vacant O site with 2 neighboring Hf exchanged for 2 Al near the boundary between an amorphous HfO2 film and the underlying amorphous InGaZnO4, 0.0 Å into the a-HfO2 from interface 1; HISS (remark: one site in one model; includes a wider rearrangement of the stack; a lower structure may be missing; a hybrid's energy for a metal is a doubtful reference; not checked against measurements); passivation reaction energy (negative if exothermic) exchanging atoms with fcc Al and hcp Hf (Fermi level at mid-gap of amorphous InGaZnO4): 7.60 eV